r2SCAN gives an O atom (bonded to 2 Ga and 1 Zn; to 2 Ga and 2 Zn without the defect; 2.88 Å from the defect) at an O vacancy holding one H (charge +1; as H on metal; the missing O was bonded to 2 Ga and 1 Zn; nearest metals Ga at 1.8 Å, Zn at 2.2 Å, Ga at 2.8 Å, Ga at 3.1 Å and Ga at 3.3 Å) in amorphous Ga-Zn-O with Ga:Zn = 2:1 (remark: such values missed their lab check; a learned potential made the glass) a ¹⁷O quadrupole coupling constant (C_Q) of 4.18 MHz and an electric field gradient asymmetry parameter of 0.75.

binary-encounter-Bethe (BEB) theory on Hartree-Fock orbitals with an ωB97M-V threshold gives gaseous InMe(OMe)2 (name: dimethoxo(methyl)indium) (remark: not checked against measurements) a total ionisation cross section σ_ion for 70 eV electrons of 15.3 Å², a total ionisation cross section σ_ion for 100 eV electrons of 15.3 Å², a total ionisation cross section σ_ion for 200 eV electrons of 12.8 Å², a total ionisation cross section σ_ion for 500 eV electrons of 7.84 Å² and a total ionisation cross section σ_ion for 1000 eV electrons of 4.85 Å².

ωB97M-V//r2SCAN+rVV10 gives the reaction O-H* + PH2(tBu) → O-PH(tBu)* + H2 (PH2(tBu) = (tert-butyl)phosphine) on amorphous SiO2 with 4.1 OH per nm² (1.45 nm² cell) (remark: not checked against measurements; one patch of a glass that a learned potential made; the slab has a lower form) an E(adsorbed products) − E(separated reactants) of -0.45 eV, an energy of the separated products relative to the separated reactants of -0.38 eV and a gaseous product desorption energy of 0.07 eV.

LDA gives Sc-doped wurtzite GaN with Sc on 33.3% of cation sites ((0001) film, ε_xx = ε_yy = +1%, single SQS cell (Ga32Sc16N48)) (remark: not checked against measurements) an a-axis length of 3.302 Å and a unit-cell parameter c of 5.081 Å.

scalar-relativistic r2SCAN gives a two-atom system of uncharged Si and La in free space (lowest unrestricted SCF solution located) (remark: spin-contaminated, so the true ground state's may differ) a number of excess majority-spin electrons at a distance of 0.25 Å of 3 and a number of excess majority-spin electrons at a distance of 0.3 Å of 3.

ωB97X-D3(BJ) predicts that gaseous AlMe2(iPr)⁻ (doublet, anion of: isopropyldimethylaluminium) (remark: the ion is at best metastable) has a charge on the Al atom from Hirshfeld population analysis (HPA) of 0.10 e, a net Hirshfeld charge of each methyl (CH3) ligand of -0.35 e, a Hirshfeld charge of the iPr ligand of -0.41 e, a Hirshfeld atomic spin population of aluminum of 0.72, a spin population (Hirshfeld) of each Me ligand of 0.08 and a Hirshfeld spin population on the isopropyl ligand of 0.12.

r2SCAN gives nitrogen-doped Si3Ge (P-4m2) with [N_Si] = 1.5×10²¹ cm⁻³ (4.17% of that sublattice) (ordered alloy, periodic array of neutral dopants, site beside 4 Si, at the undoped r2SCAN lattice, site symmetry m, no spin-orbit coupling) (remark: not checked against measurements; another form is close in energy, and other methods may prefer it) an energy of the conduction valley at 0.33 of the way from Γ to Z relative to the band edge (undoped host) of 0.189 eV and a change on doping in the energy of the conduction valley at 0.33 of the way from Γ to Z relative to the band edge of -0.018 eV.

a collision-limit estimate on PBE0-D3(BJ) with Lindemann falloff predicts that the gas-phase reaction ZrI4 → ZrI3 + I (remark: not checked against measurements) has a decadic logarithm of the maximum rate coefficient in s⁻¹ at 300 °C in 100 Pa of N2 of -13.4.

PBEsol on r2SCAN geometries gives interstitially incorporated Ru in amorphous HfO2 (E_F at midgap) (remark: not checked against measurements; a learned potential made the glass) an equilibrium charge state of 2 e.

RPBE//rev-vdW-DF2 gives Si-terminated HfSi(210) (unit cell with b < c < a) with an adsorbed layer of OH (lateral cell area: 1.07 nm²) (remark: not checked against measurements; lies above a mixture of thinner and denser layers in rev-vdW-DF2) an integral formation energy per adsorbate at 5.6 nm⁻², H2O(g)/H2(g) references of -0.74 eV and an integral formation energy per adsorbate at 11.2 nm⁻², H2O(g)/H2(g) references of -0.46 eV.

self-consistent HSE06 on r2SCAN+rVV10 geometries gives a wurtzite-type Al0.67Sc0.33N(0001) capacitor with Ta-terminated TaC(111) electrodes at zero bias (8-cation-layer film, minority cations ordered in zigzag chains, NaCl-type TaC electrodes strained to the film's lattice, monodomain, sharp interfaces) (remark: the same calculation in HSE06 missed its lab check; carriers spilled into the film in r2SCAN+rVV10, so barriers and fields reflect a pinned band edge, not the interface; a hybrid is unreliable in the metal) a φ_Bn at the interface where P points from the electrode into the film of 1.28 eV, a Φ_n (P pointing toward the interface) of -0.14 eV, a p-type SBH (polarization away from the interface) of 2.55 eV and a hole Schottky barrier height with polarization pointing toward the interface of 3.97 eV.

RPBE-D3//r2SCAN+rVV10 predicts that aniline adsorbed on bare Cu2O(111) (non-dissociative adsorption, θ = 0.81 nm⁻²) has an E_slab+ads − E_slab − E_ads,free of -1.81 eV.

HSE06 on r2SCAN geometries predicts that a Ga atom (bonded to 4 O at 1.84 to 1.95 Å) in low-density amorphous InGaZnO4 (4.75 g/cm³) (quenched sample no. 5, free of defects) (remark: such values missed their lab check; a learned potential made the glass) has a C_Q (e²qQ/h) of ⁷¹Ga of 36.6 MHz.

PBEsol on r2SCAN geometries gives the model's only O atom bonded to three W in the amorphous Al2O3 in a stack of sandwich of non-crystalline Al2O3 between tungsten (110) slabs enriched in oxygen by 6.2 atoms per nm² (remark: atoms' shifts narrowly missed their lab check; one small model of the interface; the stack has a lower, rebuilt form; the shift's zero is unsure by a few tenths of an eV) an initial-state O 1s binding-energy shift (relative to the mean line 3 to 5.5 Å from the metal in the amorphous Al2O3) of 0.73 eV.

PBEsol gives strontium-doped Hf0.5Zr0.5O2 in the polar Pca2_1 phase, Sr on 6.25% of cation sites with compensating V_O on 3.12% of O sites (one Hf15Zr15Sr2O62 quasi-random supercell as a single-domain (111) film, equibiaxial strain of +2%, Voigt axes set with 1 on the long axis and 3 on the polarization vector counted from the fluorite structure) (remark: not checked against measurements; the polar phase is strongly distorted; the atoms moved further after the cell was relaxed, which leaves some stress) a clamped-film piezoelectric coefficient d33,f along the film normal of 3.10 pm/V.

HSE06 predicts that O on As's site in cubic BAs in F-43m (remark: this method missed its lab check) has a highest stable charge q of 1 e and a lowest stable charge state of -1 e.

PW6B95-D3(BJ)//ωB97X-D3(BJ) predicts that the gas-phase reaction HfCpCl3 + SiH(OSiH3)3 → Hf(Si(OSiH3)3)CpCl2 + HCl (second reactant: a molecular model of a hydride; surface modeled: silica) (remark: not checked against measurements; the saddle lies below the separated products; another of the model's groups binds in the highest saddle, which may lie too low) has an enthalpy of activation at 298 K (singlet pathway, from separated reactants) of 183.7 kJ/mol.

ωB97X-D3(BJ) gives gaseous W(CO)(N2)⁻ (doublet, anion of: carbonyl(dinitrogen)tungsten) a charge on the W atom from Hirshfeld population analysis (HPA) of -0.30 e, a net Hirshfeld charge on coordinated CO of -0.45 e, a Hirshfeld charge on the dinitrogen ligand of -0.25 e, a Hirshfeld atomic spin population of tungsten of 0.66, an integrated spin density on the CO ligand (Hirshfeld partitioning) of -0.03 and a Hirshfeld spin population on the dinitrogen ligand of 0.36.

transition-state theory on HSE06-D3(BJ)//r2SCAN+rVV10 predicts that the reaction SiH2CH3* → SiH* + CH4(g) (elimination from an adsorbed fragment; the group's CH3 leaves with one of its own H atoms) at two bonded surface atoms (Ge-SiH2CH3 and Ge-H) on H/Si(110) surface, H-covered everywhere but the reaction site (lateral cell area of 1.25 nm²) (remark: not checked against measurements) has a log10(k/s⁻¹) from the start of the reaction path at 400 °C of -7.3, a log10(k/s⁻¹) from the start of the reaction path at 600 °C of -2.5, a log10(k/s⁻¹) from the start of the reaction path at 800 °C of 0.6 and a log10(k/s⁻¹) from the start of the reaction path at 1000 °C of 2.6.

r2SCAN-D4/SMD//B3LYP-D4 gives aqueous-phase scission of the silicon–oxygen bond in Si(OH)3-OSiH3 (a molecular model for SiO2) by HF (1 further explicit water, etchant at 1 mol/L, associative path) (remark: this method missed its lab check) a Gibbs energy of activation at 25 °C taken as the largest increase from the reactants or any preceding minimum of 65.0 kJ/mol and a base-10 logarithm of the per-bond Eyring rate in s⁻¹ at 25 °C and an etchant concentration of 1 mol L⁻¹ of 1.4.

r2SCAN+rVV10 gives a surface Al atom (bonded to 5 O, and to N of the adsorbate; 1.9 Å below the adsorbate-free surface's top heavy atom) beside intact adsorbed HNEtMe on Al2O3 (amorphous, 7.2 surface OH per nm²) (adsorbed at a surface density of 0.90 × 10¹⁴ per cm²) (remark: one small patch, and a learned potential made the glass; the surface is metastable, as it has a lower form) a minimum bond distance r_min(Al–O) of 1.83 Å, an Al-O bond length (max) of 2.15 Å and an Al–N(ads) bond length of 2.04 Å.

PBEsol on r2SCAN+rVV10 geometries predicts that rutile TiO2 with 1 Sn for Ti in 8 formula units ((110) film clamped to the lattice of MoO2, space group Cm, the ideal rutile cell's axes a ≤ b) (remark: not checked against measurements) has an avg. Ti Born effective charge (BEC, aa component) of 5.36 e, a bb component of the Born effective charge tensor averaged over Ti sites of 5.36 e, a mean Z*_cc(Ti) of 7.09 e, an avg. Sn Born effective charge (BEC, aa component) of 4.58 e, a bb component of the Born effective charge tensor averaged over Sn sites of 4.58 e and a mean Z*_cc(Sn) of 5.02 e.

DD-r2SCAN predicts that a V_O center in sinoite (Si2N2O) (spin state with total moment 1 μB for defect charge -1 and 0 μB for defect charge -2) has a configuration-coordinate difference ΔQ between the q = -1 and q = -2 equilibrium geometries of 2.53 amu^½ Å and a largest shift in atomic position between the relaxed -1 and -2 charge states of 0.29 Å.

rev-vdW-DF2 predicts that Ru(chd) adsorbed on Ru(0001) precovered with 7.5 CO per nm² (1.59 nm² cell, chd: 1,3-cyclohexadiene) (remark: this method missed its lab check on clean surfaces; the clean surface's cell may differ in width) has an adsorption energy difference from the bare surface (positive if weaker) of 0.18 eV.